V2Fe3Co intermetallic (P6_3/mmc, #194) was studied in DFT (PBEsol), where its E_f equals -0.1 eV per atom.
MoTiTe4 (P2/m) was studied in PBEsol+DMFT, where its largest persistent d-electron local moment in the paramagnet equals 0.567 μB, its largest instantaneous d-shell magnetic moment equals 1.927 μB and its ratio of the quasiparticle effective mass to the band mass equals 1.342.
HgLi2GeS3Se (P1, #1) (P1 configuration, 50% heteroatomic pairs) was studied in AM05 (remark: doubtful: it includes the strain energy of another functional's geometry), where its relative energy E_rel (reference: Cm ordering) equals 8.349 meV atom⁻¹.
Within HSE06+D3(BJ), C14H10N4Se4 (P-1) (at 1 GPa) is found to have a calculated energy gap of 0.0 eV.
CuInSn intermetallic (C2/m, #12) (fixed AuInSn cell) was studied in DFT (r2SCAN), where its density of states within about 0.2 eV of the Fermi energy equals 0.448 states/eV per atom.
Within r²SCAN+rVV10+SOC, La3Cd4 intermetallic (Immm, #71) (remark: doubtful: it includes the strain energy of another functional's geometry) is found to have an E_f of -0.4 eV per atom.
Within SevenNet-0 (machine-learned potential), Co2NiCu2 (R-3m) is found to have a volume per atom of 11 Å³ per atom.
ScTiZr6 (P-6m2) was studied in DFT (PBEsol), where its E_f equals 0.0 eV per atom.
TaNa3Se3Te (Cmc2_1, #36) was studied in MN15-L, where its calculated lowest direct bandgap equals 1.487 eV.
CoCuAl intermetallic (I4mm, #107) (uniaxial [100] strain of +1.5%) was studied in OFR2, where its density of states within about 0.2 eV of the Fermi energy equals 0.459 states/eV per atom and its average vF equals 4.065 10⁵ m/s.
Measurements on Kr (Fm-3m) find an electron mass of 0.5 m_e (solid, from Wannier series of methyl iodide impurity, impurity absorption spectra). fcc Kr was studied in PBEsol+D3+SOC, where its electron effective mass m* equals 0.47 m_0.
As measured, S (Fddd) at ambient pressure has a band gap of 2.65 eV (298 K). rhombohedral S (R-3, #148) (under 0.5 GPa pressure) was studied in evGW0@r²SCAN, where its calculated energy gap equals 4.1 eV.
Within hybrid DFT (HSE06), GeH2Br2 (C2/m) (on the lattice of GeH2Cl2) is found to have a calculated lowest direct bandgap of 3.394 eV.
Within LAK, Hf2Ta3Al6 intermetallic (Cmmm, #65) (remark: doubtful: it includes the strain energy of another functional's geometry) is found to have an E_f of -0.3 eV per atom.
Within DFT (r2SCAN), MgCd5Te6 (P3m1) is found to have a volume per atom of 35 Å³ per atom.
Within DFT (r2SCAN), HfPd2In intermetallic (P4/mmm, #123) (uniaxial [100] strain of +1.5%) is found to have a density of states within about 0.2 eV of the Fermi energy of 0.462 states/eV per atom, an average vF of 4.404 10⁵ m/s, a strain energy per atom of 1.204 meV atom⁻¹ and an applied uniaxial stress (σ > 0 for tension) of 1.331 GPa.
Within DFT (r2SCAN), InGaZnO4 (R3m) (+1% biaxial strain in the (10-10) plane) (remark: doubtful) is found to have a directional harmonic mean hole mass ⟨1/mh*⟩⁻¹ of 1.225 m_0.
Measurements on unstrained Y2O3 (Ia-3) find a band gap of 5.6 eV (approximate value). Within hybrid DFT (HSE06), monoclinic Y2O3 (C2/m) (+4.5% biaxial strain in the (010) plane) is found to have a calculated lowest direct bandgap of 5.553 eV.
C15 Co2Zr (under biaxial strain of +1.5% in the (001) plane) was studied in EAM (force field), where its lowest optical phonon frequency at Γ (imaginary shown as negative) equals 94.17 1/cm.
Within hybrid DFT (HSE06), Hf4Zr4CN (C2/m) (remark: doubtful: it includes the strain energy of another functional's geometry) is found to have an E_f of -0.6 eV per atom.
Within HSEsol, W5Mo3 (P4/mmm) is found to have a volume per atom of 15 Å³ per atom.
Within hybrid DFT (HSE06), Mg2SeS (P-4m2) is found to have a calculated lowest direct bandgap of 3.837 eV.
Within DFT (PBEsol), BeHg5Te6 (P3m1) (remark: without LO-TO splitting) is found to have a maximum zone-center phonon frequency (no LO-TO splitting) of 448 1/cm.
Within hybrid DFT (HSE06), Rb2TeO2F4 (I4/m, #87) is found to have an elastic stiffness c33 of 25.45 GPa, an elastic stiffness c44 of 6.24 GPa, a νH of 0.291, a speed of sound (longitudinal, polycrystalline) of 2.338 km/s, a transverse elastic wave velocity in the polycrystal of 1.270 km/s and a Debye temperature from elastic wave velocities of 155.3 K.
Within DFT (LDA), Ni2Cu4Al (R3m) (remark: doubtful) is found to have a spin polarization near the Fermi level of -18.47 %.
Within HSE12, the manganese scandium antimonide MnScSb2 (P-3m1, #164) is found to have a density of states within about 0.2 eV of the Fermi energy of 0.328 states/eV per atom, a spin polarization near the Fermi level of 76.13 % and a largest local spin magnetic moment μ_spin of 4.481 μB.
Within GFN1-xTB (tight binding), Ge10SiC (Cm, #8) is found to have a calculated energy gap of 0.0 eV.
Within DFT (r2SCAN), the strontium chromium oxide Sr2Cr2O5 (Pmmm, #47) (ISPIN = 1) is found to have a volume per atom of 12 Å³ per atom.
Within DFT (r2SCAN), the molybdenum indium silicide Mo6InSi (P4/mmm, #123) is found to have a bulk modulus K of 231 GPa.
Within SCAN+rVV10, ZrSe2O6 (P-3m1, #164) (under biaxial strain of -1.5% in the (0001) plane) is found to have a calculated lowest direct bandgap of 4.407 eV.
Within DFT (r2SCAN), the nickel germanide Ni5Ge (C2/m, #12) (under biaxial strain of +2% in the (100) plane) is found to have a first-shell Ni bond distance (max.) of 2.572 Å and an out-of-plane strain ε⊥ for the (100) orientation of -1.526 %.
Ti4VIn3 intermetallic (I4/mmm, #139) (uniaxial [100] strain of +1%) was studied in PET-OMAD-S (machine-learned potential), where its applied uniaxial stress (σ > 0 for tension) equals 0.089 GPa.